DFT results

CaMg11Pd in C2/m, No. 12, Cd_Mg center (next to 10 Mg), 9.09% Cd doping by r²SCAN => lattice constant a 5.694 Å, lattice constant b 14.26 Å, lattice constant c 7.655 Å, mean distance from the doped site to its 10 nearest neighbours 3.010 Å, change in volume per atom -1.898 %
Y8Zn4Ge4AsN15 in Cm by HSE06 => lattice constant a 10.81 Å, lattice constant b 14.06 Å, lattice constant c 8.499 Å